Simulation summary

At the r²SCAN level, As substituting for Ga at the As core of a pure-edge Lomer dislocation in GaAs (space group F-43m, #216) (Burgers vector 1/2⟨110⟩, line along ⟨110⟩, glide plane (001), core structure: 5/7 ring, one defect per 16.0 Å of line) (remark: the crystal between the cell's cores is strongly sheared) shows a shortest interatomic distance from As in the bulk crystal (charge state +1) of 2.55 Å, a Lowdin charge of As, bulk defect in charge state +1 of 0.22 e and a local magnetic moment of As in the bulk host, charge state +1 (Hirshfeld partitioning) of 0.07 μB.